Simulation summary

| Crystal | Symmetry | Method | Volume [Å³ per atom] |
|---|---|---|---|
| K7AsS2 | Ibam | HSE06+D3 | 31.0 |
| Th2LaKTe4 | R-3m | r2SCAN | 34.8 |